First-principles data

pseudomorphic rhenium on tantalum (100)
functional: r2SCAN+rVV10
remark: this method missed its lab check on wetting
differential formation energy per atom of monolayer 1, unstrained bulk metal reference (wetting if negative): 0.19 eV
per-atom energy of added monolayer 2 with the unstrained bulk metal as zero: 0.35 eV
per-atom energy of added monolayer 3 with the unstrained bulk metal as zero: 0.11 eV
surface energy change Δγ at 1 ML, with the film metal referenced to its bulk: 0.29 J/m^2
−E_ads per atom for the first monolayer, relative to free atoms (positive = bound): 7.77 eV
energy per film atom to move the first monolayer from on top of the substrate to just below its top layer: -0.78 eV

reactant complex of the gas-phase oxidative addition RhCp + H2O → RhHCp(OH), total spin 1
functional: ωB97X-D3(BJ)
entropy with respect to the infinitely separated reactants (298 K, 1 bar): -102.2 J/(mol K)
sum of Hirshfeld charges on the atoms of the first reactant: -0.17 e
Nα − Nβ on the first reactant fragment: 1.96

gas-phase dissociation Nb(O)Me → NbO + CH3
functional: CCSD(T)//ωB97X-D3(BJ)
remark: not checked against measurements; some of this molecule's thresholds have a large triples correction
D_0: 2.54 eV

the gas-phase ligand exchange AlF3 + BCl3 → AlClF2 + BCl2F
functional: ωB97X-D3(BJ)
R_Al–F (reacting bond in reactant 1): 1.64 Å
Mayer bond order in reactant 1 of the Al–F bond involved in the reaction: 1.15
atomic charge of Al in the first reactant from Hirshfeld population analysis: 0.86 e
second reactant's reacting B–Cl bond length: 1.74 Å
Mayer bond order of the reacting B-Cl bond in the second reactant: 1.33
Hirshfeld partial charge on the B atom of the second reactant: 0.16 e

amorphous oxide with a metal composition of In:Ga:Zn = 4:1:1, O atom (bonded to 1 In, 1 Ga and 2 Zn; 3.07 Å from the defect) at interstitial H (charge -1; as a hydroxyl; nearest metals Ga at 2.5 Å, Zn at 2.7 Å, In at 2.7 Å, Zn at 3.1 Å and In at 3.2 Å)
functional: HSE06 on r2SCAN geometries
remark: such values missed their lab check; a learned potential made the glass; it may ionize in a larger cell; metals trap two of the electrons, and in HSE06 such forms are almost never as stable as charge +1
electric quadrupole coupling constant C_Q of the O-17 nucleus: 4.22 MHz

Ga-terminated GaAs(001) capped with HfO2, O atom (bonded to 3 Hf at 1.99 to 2.25 Å; 1.5 Å into the amorphous HfO2 from the interface) in a stack
functional: PBEsol ΔSCF on HSE06 geometries
remark: atoms' shifts narrowly missed their lab check; one small model of the interface
O 1s BE shift (reference: mean peak position inside the amorphous HfO2 film): -0.74 eV
O 1s XPS shift (initial-state part, referenced to the average peak position inside the amorphous HfO2 film): -0.58 eV
ΔBE(O 1s) from final-state screening (vs. a-HfO2 interior average): -0.16 eV

nickel disilicide (NiSi2) (space group Fm-3m), B interstitial defect (B_{i})
functional: RPBE + defect scattering theory
remark: not checked against measurements; the real crystal may never be dilute in its defects
residual resistivity increase per at.% of defects, dilute limit: 7.71 μΩ cm per at.%

gas-phase dissociative ionization e⁻ + AlH(iPr) → Al(iPr) + H⁺ + 2 e⁻
functional: CCSD(T)//ωB97X-D3(BJ)
remark: not checked against measurements
0 K thermochemical threshold energy: 15.57 eV